Al8CoLa2 (P4/mmm), neutral vacant Al site (Va_Al) (site 3 of 3), periodic cell with 33 atoms / HSE / electronic density of states near the Fermi level (within about 0.4 eV) 0.318 states/eV per atom
AuGa3Pd4Sr2 (P-4m2), Zn at the Ga position (Zn_Ga) (5-fold site), 16.7% Zn-doped / r2SCAN+SOC / electronic density of states near the Fermi level (within about 0.4 eV) 0.424 states/eV per atom
In2Mg3Ni2 (R-3m), neutral vacant In site (Va_In), periodic cell with 28 atoms / HSE12s / electronic density of states near the Fermi level (within about 0.4 eV) 0.293 states/eV per atom
AsP2S6 (P-31m) / PBEsol+D3(BJ) / electronic density of states near the Fermi level (within about 0.4 eV) 0.321 states/eV per atom / enthalpy of mixing ΔH_mix from the P-3m1 end members AsS2 and PS2 -6.727 meV/atom
Ba2In2AsP (Pmn21) / HSE / electronic density of states near the Fermi level (within about 0.4 eV) 0.136 states/eV per atom
Nb2Ti3 (I4/mmm) / GGA-PBEsol / electronic density of states near the Fermi level (within about 0.4 eV) 1.546 states/eV per atom
Na2Ni2S4Ti (P-1), Co at the Ni position (Co_Ni), 1 in every 6 substituted / HSE / electronic density of states near the Fermi level (within about 0.4 eV) 0.003 states/eV per atom / total magnetic moment per cell 7 Bohr magnetons / maximum atom-resolved spin moment 2.490 Bohr magnetons
S2Te4Zr3 (P3m1) / v2-sregTM / electronic density of states near the Fermi level (within about 0.4 eV) 0.266 states/eV per atom
LaYRh4Si4 (P4/mmm) / r2SCAN-L / electronic density of states near the Fermi level (within about 0.4 eV) 0.489 states/eV per atom
Ag12InSn3 (P4/mmm), neutral vacant Ag site (Va_Ag) (site 2 of 5), periodic cell with 32 atoms / vdW-DF / electronic density of states near the Fermi level (within about 0.4 eV) 0.342 states/eV per atom
Al2WZn (I4/mmm), Ge at the Al position (Ge_Al), 1 in every 18 substituted / r²SCAN / electronic density of states near the Fermi level (within about 0.4 eV) 0.119 states/eV per atom
Al4Au3GeLa2 (P-4m2), neutral interstitial Ge (Ge_i), periodic cell with 30 atoms / r²SCAN / electronic density of states near the Fermi level (within about 0.4 eV) 0.295 states/eV per atom
AlNY3 (Pm-3m), Sn at the Al position (Sn_Al), 1 in every 8 substituted / HISS / electronic density of states near the Fermi level (within about 0.4 eV) 0.371 states/eV per atom
Au4Ga3Sn3 (P3m1), neutral Au-on-Sn antisite (site 1 of 3), 40-atom cell / GGA-PBEsol / electronic density of states near the Fermi level (within about 0.4 eV) 0.366 states/eV per atom
alpha-Al3Y, Si at the Al position (Si_Al), 1 in every 18 substituted / DFT-LDA / electronic density of states near the Fermi level (within about 0.4 eV) 0.287 states/eV per atom
BiLa2O2 (I4/mmm), Nb at the La position (Nb_La), 25% Nb-doped / LAK / electronic density of states near the Fermi level (within about 0.4 eV) 0.398 states/eV per atom
AgNi2PdSc4 (R-3m), neutral Sc-on-Pd antisite (Sc_Pd), periodic cell with 32 atoms / r²SCAN / electronic density of states near the Fermi level (within about 0.4 eV) 0.743 states/eV per atom
Co6MoNb (Pmm2), Fe at the Mo position (Fe_Mo), 1 in every 4 substituted / r2SCAN+rVV10 / electronic density of states near the Fermi level (within about 0.4 eV) 0.839 states/eV per atom / spin polarisation near the Fermi level -40.43 % / total magnetic moment per cell 30.19 Bohr magnetons / maximum atom-resolved spin moment 3.059 Bohr magnetons
N3Ti4 (Cmmm) / DFT-LDA / electronic density of states near the Fermi level (within about 0.4 eV) 0.494 states/eV per atom
Sn2Ta2Te12TiZr (P1) / HSE / electronic density of states near the Fermi level (within about 0.4 eV) 0.334 states/eV per atom
CrN5Ti2Zr2 (R3m), neutral vacant Ti site (Va_Ti) (site 1 of 2), periodic cell with 40 atoms / r2SCAN+rVV10 / electronic density of states near the Fermi level (within about 0.4 eV) 0.292 states/eV per atom / spin polarisation near the Fermi level -5.66 % / total magnetic moment per cell 10.38 Bohr magnetons / maximum atom-resolved spin moment 2.479 Bohr magnetons
As2GeZn (P-4m2), Si at the Ge position (Si_Ge), 1 in every 8 substituted / N12 / electronic density of states near the Fermi level (within about 0.4 eV) 0.082 states/eV per atom
NbTaW6 (P4/mmm) / optB88-vdW / electronic density of states near the Fermi level (within about 0.4 eV) 0.420 states/eV per atom
AlB2-type ZrB2 (P6/mmm), La substituting for Zr, 1 in 8 / BLYP / electronic density of states near the Fermi level (within about 0.4 eV) 0.132 states/eV per atom
RuNiCu (P3m1), Ir substituting for Ru, 1 in 9 / GGA-PBEsol / electronic density of states near the Fermi level (within about 0.4 eV) 1.194 states/eV per atom
GaRhV6 (Pm-3) / r²SCAN / electronic density of states near the Fermi level (within about 0.4 eV) 1.014 states/eV per atom
Al13Mg3 (Amm2) / v2-sregTM (remark: doubtful: the k-mesh, or the interpolation on it, may be too coarse) / electronic density of states near the Fermi level (within about 0.4 eV) 0.333 states/eV per atom
Rh (Fm-3m), Pb substituting for Rh, 1 in 27 / AM05 / electronic density of states near the Fermi level (within about 0.4 eV) 1.476 states/eV per atom
Al2GaGe2RhSc3 (Amm2) / N12 / electronic density of states near the Fermi level (within about 0.4 eV) 0.363 states/eV per atom
OTi2Zn (P2_1/m), neutral interstitial N atom (N_i), periodic cell with 32 atoms / r²SCAN / electronic density of states near the Fermi level (within about 0.4 eV) 0.615 states/eV per atom
Ge2NiSr2 (C2/m), neutral vacant Ni site (Va_Ni), periodic cell with 30 atoms / HISS / electronic density of states near the Fermi level (within about 0.4 eV) 0.419 states/eV per atom
Au2PtSc4Zn (R-3m), Cu at the Pt position (Cu_Pt), 1 in every 4 substituted / GGA-PBEsol / electronic density of states near the Fermi level (within about 0.4 eV) 0.765 states/eV per atom